First-principles data

At the rev-vdW-DF2 level, the reaction AlH(CH$_3$)$_2$* + CuCl* → AlH(CH$_3$)$_2$Cl* + Cu* on Al/Cu-terminated η2-CuAl(001) (axes b < c < a) shows a Cu-Cl distance in the transition state (breaking bond) of 3.26 Å, a Al-Cl distance in the transition state (forming bond) of 3.54 Å, a magnitude of the transition state's imaginary frequency (rigid slab) of 32 cm-1, a net Bader charge on the adsorbate in the transition state of -1.90 e and a zero-point correction to the forward barrier of -0.01 eV.